r²SCAN+rVV10 gives the reaction Si-O + H2O → Si-OH + H-O of one molecule with one Si-O bond in amorphous-phase TiSi2O6 (at one 1.61 Å bond picked for a low transition state, with the attacked Si bonded to 4 O, and the leaving O to 1 Si and 2 Ti at angles of 111° and 138° to the bond, with the molecule beside it, before it reacts) (remark: a learned potential made the glass; other bonds change too) a distance from the attacked Si to the leaving O of 1.63 Å, a distance from the attacked Si to the molecule's O of 3.47 Å, a distance from the molecule's O to the transferred H of 0.98 Å and a distance from the leaving O to the transferred H of 4.57 Å. r²SCAN+rVV10 predicts that the reaction Si-O + NH3 → Si-NH2 + H-O of one molecule with one Si-O bond in glassy SiO2 of low density (product of attack on a representative 1.61 Å Si–O bond, attacked Si initially coordinated by 4 O, leaving O by 2 Si at 146° to that bond) (remark: the glass is a bond-switching model) has a distance from the attacked Si to the leaving O of 2.76 Å, a distance from the attacked Si to the molecule's N of 1.69 Å, a distance from the molecule's N to the transferred H of 3.35 Å and a distance from the leaving O to the transferred H of 0.97 Å.